Calculated properties

[PET-OMat-S (machine-learned potential)] ZrMn₂Ge₂ (space group #139): isotropic shear modulus μ (Hill approximation) = 54.66 GPa, Hill Young's modulus EH = 144.3 GPa, C11 = 167.4 GPa, C12 = 129.5 GPa, C13 = 98.28 GPa, C33 = 215.1 GPa